Crystal & System & Theory & Remark & Nuclear quadrupole coupling constant C_Q of ⁷¹Ga [MHz] \\
\hline
amorphous oxide of In and Ga in the atomic ratio 1:5 & Ga atom (bonded to 4 O at 1.81 to 1.86 Å) (the higher in coupling of 2 such), melt-quench model no. 8, without defects & HSE06 on r2SCAN geometries & such values missed their lab check; a learned potential made the glass & 23.0 \\
amorphous Ga2O3 & Ga atom (bonded to 5 O; to 6 O without the defect; 2.29 Å from the defect) at an O vacancy with one H 2.6 Å away (charge -1; as H on metal; the missing O was bonded to 4 Ga; the metals nearest to the vacant site are Ga at 1.5 Å, Ga at 1.8 Å, Ga at 2.3 Å, Ga at 2.3 Å and Ga at 3.3 Å) & HSE06 on r2SCAN geometries & such values missed their lab check; a learned potential made the glass; metals trap two of the electrons & -19.1 \\
amorphous oxide of Ga and Zn in the atomic ratio 1:1 & Ga atom (bonded to 4 O; 3.06 Å from the defect) at interstitial H (charge -1; as H on metal; nearest metals Ga at 1.5 Å, Zn at 2.8 Å, Zn at 2.9 Å, Ga at 3.1 Å and Ga at 3.2 Å) & HSE06 on r2SCAN geometries & such values missed their lab check; a learned potential made the glass; usually not the lowest form at this charge & -21.8 \\
amorphous In-Ga-Zn oxide (In:Ga:Zn = 1:4:1) & Ga atom (bonded to 5 O; 3.44 Å from the defect) at an O vacancy (charge +2; the missing O was bonded to 1 In and 2 Ga; nearest metals Ga at 2.6 Å, In at 2.6 Å, Ga at 2.8 Å, Ga at 3.0 Å and Ga at 3.2 Å) & HSE06 on r2SCAN geometries & such values missed their lab check; a learned potential made the glass; the sign means little, as η is near 1 & -16.0 \\
amorphous oxide of Ga and Zn in the atomic ratio 5:1 & Ga atom (bonded to 5 O; 3.42 Å from the defect) at an O vacancy (charge +2; the missing O was bonded to 3 Ga; nearest metals Ga at 1.5 Å, Ga at 2.0 Å, Ga at 2.8 Å, Ga at 3.0 Å and Ga at 3.4 Å) & HSE06 on r2SCAN geometries & such values missed their lab check; a learned potential made the glass & 9.1 \\
amorphous oxide of In and Ga in the atomic ratio 1:2 & Ga atom (bonded to 4 O; to 5 O without the defect; 2.27 Å from the defect) at an O vacancy holding one H (charge +1; as H on metal; the missing O was bonded to 3 Ga; nearest metals Ga at 1.9 Å, Ga at 2.3 Å, Ga at 2.7 Å, Ga at 2.9 Å and Ga at 2.9 Å) & HSE06 on r2SCAN geometries & such values missed their lab check; a learned potential made the glass & 25.3 \\